| compound | system | theory | remark | Ta 4f7/2 BE (vs. EF, one-point calibration to experiment) [eV] | binding energy offset of the tantalum 4f7/2 photoemission peak from the substrate's own peak [eV] |
|---|---|---|---|---|---|
| clean (110) surface of tantalum | surface Ta atom (bonded to 10 Ta, and to 2 C of the adsorbate; level with the adsorbate-free surface's top heavy atom) beside reacted C2H4 (split into C2H2 (on Ta) and 2 × H (on Ta)), surface coverage 0.81 nm⁻² | RPBE ΔSCF on r²SCAN+rVV10 geometries | other products may be lower | 22.05 | 0.48 |